tetragonal-phase (P4mm) BaTiO3(001) with RuO2-terminated SrRuO3(001) top and bottom contacts shorted together (17 cation planes thick, ending in BaO, at -3% biaxial strain, cubic perovskite SrRuO3 strained to fit the film, abrupt single-domain model, at the interface that the polarization points away from) was studied in r2SCAN+rVV10 (remark: not checked against measurements), where its areal density of contacts between barium in the film and ruthenium in the electrode equals 27.0 per nm², its closest Ba(film)···Ru(electrode) contact equals 3.45 angstrom, its mean interfacial bond length between film Ba and electrode Ru equals 3.45 angstrom, its areal density of contacts between barium in the film and strontium in the electrode equals 6.8 per nm², its closest Ba(film)···Sr(electrode) contact equals 4.17 angstrom and its mean interfacial bond length between film Ba and electrode Sr equals 4.17 angstrom.